First-principles data

Task: estimate the PET-OMAD-S (machine-learned potential) result for GaAlSb2 in P-4m2 (-2% biaxial strain parallel to (001)).
Answer: volume 28.2 Å³ per atom